First-principles data

Compound  Space group  Case  Functional  Remark  Result
BaZnS2O8  P-3  -  MACE-MPA-0 (machine-learned potential)  -  elastic stiffness coefficient c44 21.42 GPa; isotropic Poisson ratio (VRH) 0.227; speed of sound (longitudinal, polycrystalline) 4.344 km/s; transverse acoustic velocity v_T in polycrystalline form 2.581 km/s; elastic-constant Debye temperature T_D 351.6 K
MgPbSe2  P4/mmm  -  BEEF-vdW  -  elastic stiffness coefficient c44 21.85 GPa; isotropic Poisson ratio (VRH) 0.245; speed of sound (longitudinal, polycrystalline) 3.817 km/s; transverse acoustic velocity v_T in polycrystalline form 2.219 km/s; elastic-constant Debye temperature T_D 245.1 K
Sc4Si2N  I4/mmm  -  PET-OMat-S (machine-learned potential)  -  elastic stiffness coefficient c44 42.75 GPa; isotropic Poisson ratio (VRH) 0.245; speed of sound (longitudinal, polycrystalline) 7.374 km/s; transverse acoustic velocity v_T in polycrystalline form 4.285 km/s; elastic-constant Debye temperature T_D 538.4 K
Fe3Al5  P4/mmm  -  DFT (r2SCAN)  -  elastic stiffness coefficient c44 157.6 GPa; isotropic Poisson ratio (VRH) 0.212; speed of sound (longitudinal, polycrystalline) 7.998 km/s; transverse acoustic velocity v_T in polycrystalline form 4.836 km/s; elastic-constant Debye temperature T_D 691.2 K
SrCaMgH6  P3m1  -  PET-MAD-S 1.6 (machine-learned potential)  -  elastic stiffness coefficient c44 41.02 GPa; isotropic Poisson ratio (VRH) 0.206; speed of sound (longitudinal, polycrystalline) 6.079 km/s; transverse acoustic velocity v_T in polycrystalline form 3.697 km/s; elastic-constant Debye temperature T_D 542.6 K
SnIn4Se7  P-3m1  -  r2SCAN+rVV10  -  elastic stiffness coefficient c44 12.33 GPa; isotropic Poisson ratio (VRH) 0.298
ZnIn4P4Se  R3m  -  SevenNet-0 (machine-learned potential)  -  elastic stiffness coefficient c44 24.62 GPa; isotropic Poisson ratio (VRH) 0.287; speed of sound (longitudinal, polycrystalline) 4.417 km/s; transverse acoustic velocity v_T in polycrystalline form 2.413 km/s; elastic-constant Debye temperature T_D 270.4 K
IrCoSi  P4/nmm  -  DFT-PBEsol  -  elastic stiffness coefficient c44 60.12 GPa; transverse acoustic velocity v_T in polycrystalline form 2.626 km/s; elastic-constant Debye temperature T_D 383.1 K
Cs2FeSe2O6  R-3m  -  DFT-PBEsol  -  elastic stiffness coefficient c44 13.79 GPa; largest atomic spin magnetic moment 3.507 Bohr magnetons; isotropic Poisson ratio (VRH) 0.313; speed of sound (longitudinal, polycrystalline) 3.829 km/s; transverse acoustic velocity v_T in polycrystalline form 1.998 km/s; elastic-constant Debye temperature T_D 258.1 K
MgAl2HfO6  R3  -  SevenNet-l3i5 (machine-learned potential)  -  elastic stiffness coefficient c44 90.42 GPa; isotropic Poisson ratio (VRH) 0.276; speed of sound (longitudinal, polycrystalline) 7.207 km/s; transverse acoustic velocity v_T in polycrystalline form 4.011 km/s; elastic-constant Debye temperature T_D 617.9 K
LaYNi4Ga2  P-6m2  -  PET-OMat-S (machine-learned potential)  -  elastic stiffness coefficient c44 24.04 GPa; isotropic Poisson ratio (VRH) 0.317; speed of sound (longitudinal, polycrystalline) 4.340 km/s; transverse acoustic velocity v_T in polycrystalline form 2.246 km/s; elastic-constant Debye temperature T_D 289.0 K
LiCd2GaSe4  I-42m  -  MACE-MPA-0+D3(BJ) (machine-learned potential)  -  elastic stiffness coefficient c44 22.92 GPa; isotropic Poisson ratio (VRH) 0.343; speed of sound (longitudinal, polycrystalline) 3.545 km/s; transverse acoustic velocity v_T in polycrystalline form 1.732 km/s; elastic-constant Debye temperature T_D 196.0 K
FeNi7  P-6m2  -  MACE-MPA-0 (machine-learned potential)  -  elastic stiffness coefficient c44 71.95 GPa; isotropic Poisson ratio (VRH) 0.311; speed of sound (longitudinal, polycrystalline) 6.050 km/s; transverse acoustic velocity v_T in polycrystalline form 3.168 km/s; elastic-constant Debye temperature T_D 474.3 K
ZrNiGe  P4/nmm  -  MACE-MPA-0 (machine-learned potential)  -  elastic stiffness coefficient c44 79.60 GPa; isotropic Poisson ratio (VRH) 0.281; speed of sound (longitudinal, polycrystalline) 5.680 km/s; transverse acoustic velocity v_T in polycrystalline form 3.134 km/s; elastic-constant Debye temperature T_D 411.9 K
Co4PtRh3  R3m  -  MACE-MPA-0 (machine-learned potential)  -  elastic stiffness coefficient c44 91.81 GPa; isotropic Poisson ratio (VRH) 0.293; speed of sound (longitudinal, polycrystalline) 5.680 km/s; transverse acoustic velocity v_T in polycrystalline form 3.075 km/s; elastic-constant Debye temperature T_D 433.3 K
Ge2Si3C2  R3m  -  PET-OMat-S (machine-learned potential)  -  elastic stiffness coefficient c44 58.11 GPa; isotropic Poisson ratio (VRH) 0.275; empirically estimated Vickers hardness 8.585 GPa; speed of sound (longitudinal, polycrystalline) 6.808 km/s; transverse acoustic velocity v_T in polycrystalline form 3.793 km/s; elastic-constant Debye temperature T_D 507.4 K
InGa6N3As4  R3m  -  SevenNet-l3i5 (machine-learned potential)  -  elastic stiffness coefficient c44 25.21 GPa; isotropic Poisson ratio (VRH) 0.335; empirically estimated Vickers hardness 4.095 GPa; speed of sound (longitudinal, polycrystalline) 4.457 km/s; transverse acoustic velocity v_T in polycrystalline form 2.220 km/s; elastic-constant Debye temperature T_D 278.6 K
Cd5SSeTe3  R3m  -  MACE-MPA-0 (machine-learned potential)  -  elastic stiffness coefficient c44 10.55 GPa; isotropic Poisson ratio (VRH) 0.343; speed of sound (longitudinal, polycrystalline) 3.198 km/s; transverse acoustic velocity v_T in polycrystalline form 1.562 km/s; elastic-constant Debye temperature T_D 162.4 K
ScFe2CoC  P4/mmm  -  SevenNet-l3i5 (machine-learned potential)  doubtful: the cell is unstable against strain in DFT  elastic stiffness coefficient c44 52.56 GPa; isotropic Poisson ratio (VRH) 0.365; speed of sound (longitudinal, polycrystalline) 6.845 km/s; transverse acoustic velocity v_T in polycrystalline form 3.159 km/s; elastic-constant Debye temperature T_D 471.1 K
Mn2Ga2Si  P-3m1  -  PET-OMat-S (machine-learned potential)  -  elastic stiffness coefficient c44 57.58 GPa; isotropic Poisson ratio (VRH) 0.295; speed of sound (longitudinal, polycrystalline) 5.210 km/s; transverse acoustic velocity v_T in polycrystalline form 2.809 km/s; elastic-constant Debye temperature T_D 383.3 K
WAs  P4/nmm  cell parameters taken from WSi  DFT-PBEsol  doubtful: differences from other cells or methods may come from unequal k-meshes, smearings or other settings  elastic stiffness coefficient c44 146.6 GPa
Hf3TiC2O2  P-3m1  -  SevenNet-l3i5 (machine-learned potential)  -  elastic stiffness coefficient c44 19.09 GPa; isotropic Poisson ratio (VRH) 0.394
HfNbV2N4  P4/mmm  -  PET-OMat-S (machine-learned potential)  -  elastic stiffness coefficient c44 95.04 GPa; isotropic Poisson ratio (VRH) 0.275; speed of sound (longitudinal, polycrystalline) 7.213 km/s; transverse acoustic velocity v_T in polycrystalline form 4.022 km/s; elastic-constant Debye temperature T_D 612.3 K
CoPd4Sn5  P4/mmm  -  MACE-MPA-0 (machine-learned potential)  -  elastic stiffness coefficient c44 7.92 GPa; isotropic Poisson ratio (VRH) 0.436; speed of sound (longitudinal, polycrystalline) 3.306 km/s; transverse acoustic velocity v_T in polycrystalline form 1.110 km/s; elastic-constant Debye temperature T_D 142.1 K